crystal, case, theory, remark, A_iso(¹¹⁵In) [MHz], anisotropic ¹¹⁵In hyperfine interaction constant b (A∥ = a + 2b) [MHz]
c-diindium trioxide, "vanadium incorporated on the In sublattice, charge +1, spin 1/2, on the In site with 6 O at a mean 2.19 Å, about C2 symmetry, nucleus: In with 6 O at 2.11 to 2.38 Å, 3.39 Å from the atom with the most spin, mean of 2 alike", PBEsol on HSE06 geometries, the isotropic part lacks core polarization, 47.2, 0.41